Simulation summary

formula  symmetry  theory  average nearest-neighbor distance at the 12-coordinate Au site [Å]
Au3Ni3Sn2  Pm  DFT-PBE  2.892
Ag2AuSn  Pm  DFT-PBE  3.020